Simulation summary

With MACE-MPA-0+D3(BJ) (machine-learned potential), we obtain for RuNiSi₂ (ruthenium nickel silicide) (P2₁, monoclinic) an energy of formation of -0.7 eV per atom.

Calculations on intermetallic VCo₂ (P3̄m1, trigonal) with LAK (remark: doubtful: it includes the strain energy of another functional's geometry) yield an energy of formation of 0.2 eV per atom.